DFT results

## BaLaCdTaO6 in Cm
r²SCAN results
calculated direct band gap: 4.23 eV
calculated band gap with SOC: 4.12 eV

## CsDyGeI6 in P312, no. 149
HSE results
remark: 4f levels left out
calculated direct band gap: 3.82 eV
calculated band gap with SOC: 3.62 eV
calculated smallest direct gap including spin–orbit coupling (SOC): 3.62 eV

## Ca3WN4 in Pmn2_1, no. 31
HSE results
calculated direct band gap: 3.87 eV
calculated band gap with SOC: 3.87 eV
calculated smallest direct gap including spin–orbit coupling (SOC): 3.87 eV

## Pb2VF8 in C2/m, no. 12
HSE results
calculated direct band gap: 3.27 eV
calculated band gap with SOC: 3.25 eV

## CsKGeSeS2 in C2/m
HSE results
calculated direct band gap: 3.14 eV
calculated band gap with SOC: 2.92 eV

## C3H8AgN5O2 in P2_1, no. 4
HSE results
calculated direct band gap: 3.50 eV
calculated band gap with SOC: 3.49 eV

## PbCuTe2O7 in Pbcm, no. 57
HSE results
calculated direct band gap: 3.52 eV
calculated band gap with SOC: 3.48 eV

## PtSnS3 in Pnma, no. 62
HSE results
calculated direct band gap: 0.65 eV
calculated band gap with SOC: 0.35 eV
calculated smallest direct gap including spin–orbit coupling (SOC): 0.67 eV

## Cm2WN4 in Fddd, no. 70
HSE results
calculated direct band gap: 2.04 eV
calculated band gap with SOC: 1.82 eV

## Rb2Te in P6_3/mmc, no. 194
HSE results
calculated direct band gap: 2.27 eV
calculated band gap with SOC: 2.15 eV
calculated smallest direct gap including spin–orbit coupling (SOC): 2.15 eV
measured: Rb2Te (phase not stated): band gap 3.3 eV

## Rb8OBr3Cl3 in R-3m, no. 166
r²SCAN+rVV10 results
calculated direct band gap: 1.90 eV

## CsMgCrF6 in P312, no. 149
HSE results
calculated direct band gap: 5.95 eV

## Cu2Cr3TaS8 in Pmna
HSE results
calculated direct band gap: 0.74 eV
calculated band gap with SOC: 0.73 eV

## K3YbV2O8 in P-3m1, no. 164
HSE results
calculated direct band gap: 4.83 eV

## KTl2RuCl6 in Pmmn, no. 59
r²SCAN+rVV10 results
calculated direct band gap: 0.52 eV
calculated band gap with SOC: 0.50 eV

## Ca7NiIr2O12 in R32
HSE results
calculated direct band gap: 1.37 eV

## Sr3IO7 in Cm, no. 8
r²SCAN results
calculated direct band gap: 1.45 eV
calculated band gap with SOC: 1.43 eV

## Cs2SeBr4 in I4/mmm, no. 139
HSE results
calculated direct band gap: 2.95 eV
calculated band gap with SOC: 2.88 eV

## chalcopyrite BeGeP2
GW (G0W0@r²SCAN) results
calculated direct band gap: 2.10 eV
QP renormalization factor Z_VBM: 0.78
Z factor at the conduction band edge: 0.80
calculated band gap with SOC: 1.78 eV
calculated smallest direct gap including spin–orbit coupling (SOC): 2.08 eV

## RbNi2Se3 in R-3m
r²SCAN results
calculated direct band gap: 0.54 eV

## CaPuO2Br in P2_1/m, no. 11
HSE results
calculated direct band gap: 2.57 eV

## NbO(N2H6)F5·H2O in Pnma, no. 62
HSE results
calculated direct band gap: 6.66 eV
calculated band gap with SOC: 6.66 eV

## MnSb4Se7 in Cm, no. 8
r²SCAN+rVV10 results
calculated direct band gap: 0.70 eV
calculated band gap with SOC: 0.54 eV

## PrErS3 in P2_1/m, no. 11
HSE results
remark: 4f levels left out
calculated direct band gap: 1.40 eV